crystal, space group, system, functional, remark, result
gas-phase reaction MoOCl3 + NH3 → MoOCl2(NH2) + HCl, -, -, ωB97M-V//PBE0-D3(BJ), not checked against measurements; the barrier from the reactants' complex may be much higher, "activation enthalpy at 298 K (one step, from separated reactants) 34.2 kJ/mol; Gibbs energy of activation at 298 K and 1 bar (one step, from separated reactants) 80 kJ/mol; Gibbs energy of activation at 500 K and 1 bar (one step, from separated reactants) 111 kJ/mol; Gibbs energy of activation at 700 K and 1 bar (one step, from separated reactants) 140 kJ/mol"
TiN(100) (clean surface), -, "surface Ti atom (bonded to 5 N, and to O of the adsorbate; level with the adsorbate-free surface's top heavy atom; one of 3 alike) beside reacted MeSO3H (split into CH3O2S (on Ti) and OH (on Ti)), adsorbed at an areal density of 0.86/nm²", PBEsol ΔSCF on r²SCAN+rVV10 geometries, "its lab check passed, but had no case like this; its calibration, in a metal, may not carry over; other products may be lower", "core-level Ti 2p3/2 binding energy (from the Fermi level, calibrated to one measured line) 455.11 eV"
gaseous VMe, -, name: methylvanadium, binary-encounter-Bethe (BEB) theory on Hartree-Fock orbitals with an ωB97M-V threshold, not checked against measurements; Hartree-Fock's electronic state may differ from DFT's, total electron-impact ionization cross section at 50 eV 7.50 Å²; total electron-impact ionization cross section at 70 eV 7.60 Å²; total electron-impact ionization cross section at 100 eV 7.24 Å²; total electron-impact ionization cross section at 200 eV 5.69 Å²; total electron-impact ionization cross section at 500 eV 3.37 Å²; total electron-impact ionization cross section at 1000 eV 2.06 Å²
SiMe3F adsorbed on bare α-Al2O3(0001), -, "molecular adsorbate, areal density 0.73 nm⁻²", rev-vdW-DF2//r²SCAN+rVV10, "not checked against measurements; at best metastable, as a reacted form is lower in r2SCAN+rVV10", adsorption energy (negative if bound) -1.23 eV
gas-phase dipolar dissociation e⁻ + RuI2(CO) → RuI2⁻ + CO⁺ + e⁻, -, -, r²SCAN-D4//ωB97X-D3(BJ), not checked against measurements, thermochemical threshold energy at 0 K 13.07 eV
bare Mo(110), -, "H2O adsorbed on a full inhibitor layer of butylphosphonic acid (bound by BuPO3H2 → PC4H10O3* + ½ H2; 5.9 per nm²), 1.54 nm² cell", optB88-vdW//r²SCAN+rVV10, r2SCAN+rVV10 missed its lab check on layers' densities and losses; includes a rearrangement of the surface, molecular adsorption energy (negative if bound) -0.13 eV
reaction Ru(MeCp)2* + H* → Ru(MeCp)* + MeCpH* on Ru(0001), -, MeCpH: 1-methylcyclopentadiene, r²SCAN+rVV10//rev-vdW-DF2, "the same calculation in rev-vdW-DF2 missed its lab check; the path may rise further; only an estimate, as no saddle converged", activation barrier from the separately adsorbed reactants 1.43 eV
antiparallel bilayer of CdI2-type PbCl2 on InSe in AbbA AcB stacking, -, "site order bottom to top, uppercase = anion, coherently strained layers", HSE06-D3(BJ) on r²SCAN+rVV10 geometries, not checked against measurements, electrostatic potential step (vacuum above minus below) 24.8 mV
CH3N(CH3)CH2CH2NCH3(ads) → CH3N(CH3)CH2CHNCH3(ads) + H(ads) on NiSi(111) with mixed Ni/Si termination, -, -, RPBE//rev-vdW-DF2, not checked against measurements, reaction energy (each species adsorbed separately) -0.32 eV
"breaking of the Si-O bond in a cluster model of SiO2, Si(OH)F2-OSi(OH)3, on reaction with F⁻ in the aqueous phase", -, "with 3 extra explicit water molecules and 1 M etchant, via an associative route", ωB97M-V/SMD//B3LYP-D4, this method missed its lab check, electronic energy of the product complex relative to the separated reactants -105.5 kJ/mol
hydroxylated (101) face of α-cristobalite SiO2 with 4.9 OH nm⁻² present as single silanols, -, "band of the O-H stretch of OH bonded to Si (one mode per cell) at the reacting site after the step Mo(CO)6 → Mo(CO)5* + CO, lateral cell size 1.6 nm²", DFT (PBEsol), the product may have lower forms, mean length of the stretching bonds 0.970 Å
amorphous Ga-Zn mixed oxide with a molar Ga-to-Zn ratio of 2:1, -, "O atom (bonded to 2 Ga and 1 Zn; to 2 Ga and 2 Zn without the defect; 3.82 Å from the defect) at interstitial H (charge -1; as H on metal; nearest metals Ga at 1.7 Å, Ga at 1.8 Å, Ga at 3.2 Å, Ga at 3.3 Å and Ga at 3.6 Å)", DFT (r2SCAN), "not checked against measurements; a learned potential made the glass; usually not the lowest form at this charge; includes a lasting rearrangement of the glass; without the cell's charged background, about 0.2 eV higher per unit of positive charge; with the core hole its sign may differ", initial-state O 1s binding-energy shift (relative to its element's mean in the defect-free film) 0.26 eV; initial-state O 1s binding-energy shift (relative to the same atom without the defect) 0.15 eV
Be2Ta3, No. 127, structure optimized with r2SCAN, LAK, -, "product ρλ of resistivity and mean free path (constant mean free path, along a) 12.0 ×10⁻¹⁶ Ω m²; product ρλ of resistivity and mean free path (constant mean free path, along c) 6.67 ×10⁻¹⁶ Ω m²; product ρλ of resistivity and mean free path (constant mean free path, from the conductivity's mean over directions) 9.48 ×10⁻¹⁶ Ω m²"
gas-phase reaction BiH3 + NH3 → BiH2(NH2) + H2, -, -, transition-state theory on PBE0-D3(BJ), not checked against measurements; the barrier from the reactants' complex may be much higher, log10 of the rate per molecule in s⁻¹ under 100 Pa of the co-reactant (200 °C) -14.5; log10 of the rate per molecule in s⁻¹ under 100 Pa of the co-reactant (300 °C) -11.3; log10 of the rate per molecule in s⁻¹ under 100 Pa of the co-reactant (400 °C) -9.1
HfNI adsorbed on Hf/N-terminated HfN(100), -, -, rev-vdW-DF2, the program warned about an electronic state, net Bader charge on the adsorbate -0.84 e; work function change on adsorption (one adsorbate per 1.03 nm²) 1.08 eV; highest harmonic wavenumber of the adsorbate 726 cm-1
glassy Ga2O3, -, "Ga atom (neighbours O at 1.83, 1.87, 1.87 and 1.88 Å; nearest metal Ga at 2.97 Å; 4.08 Å from the defect) at an O vacancy holding one H (charge 0; as H on metal; the missing O was bonded to 3 Ga; nearest metals Ga at 2.2 Å, Ga at 2.4 Å, Ga at 2.6 Å, Ga at 3.1 Å and Ga at 3.3 Å)", LAK on r²SCAN geometries, a learned potential made the glass; this form is never the stable one in HSE06, net s spin on the atom (in its PAW sphere) 0.002 electrons; net p spin on the atom (in its PAW sphere) 0.003 electrons; net d spin on the atom (in its PAW sphere) 0.001 electrons